Computed values

HSE06 hybrid DFT run on low-density a-InGaZnO4 (5.53 g/cm³) with interstitial H, independent structural model 4 with 168 atoms (remark: a learned potential made the glass; not checked against measurements; the RPA puts such levels lower in energy; corrected for the glass's own relaxation) finished: E_CBM − ε(+1/-1) for the lowest-energy site at each q (hydride only at q = -1) = -0.73 eV, E_C − ε(+1/-1) with each charge state at its lowest-energy site = -0.21 eV